{"compound": "wurtzite AlN", "space_group": "No. 186", "system": "carbon dopant on a nitrogen site complexed with a nitrogen vacancy, charge +3, spin 1/2, about Cs symmetry, nucleus: Al with 4 N at 1.88 to 1.92 Å, 4.82 Å from the atom with the most spin, mean of 2 alike", "method": "HSE", "quadrupole coupling constant CQ(²⁷Al) [MHz]": 2.45, "quadrupolar asymmetry parameter ηQ": 0.80, "Voronoi spin population of the atom [electrons]": 0.006, "l = 0 projected spin population in the atom's PAW sphere [electrons]": 0.001, "atomic p spin population ρp (PAW sphere) [electrons]": 0.003, "d-orbital spin population in the atom's PAW sphere [electrons]": 0.001}
{"compound": "theta-Al₂O₃", "system": "nitrogen dopant on an oxygen site, charge +2, spin 1/2, on the O site with 3 Al at a mean 1.83 Å, about C1 symmetry, nucleus: Al with 4 O at 1.72 to 1.85 Å, 2.7 Å from the atom with the most spin", "method": "DD-PBE0 on HSE06 geometries", "quadrupole coupling constant CQ(²⁷Al) [MHz]": 13.7, "Voronoi spin population of the atom [electrons]": 0.000}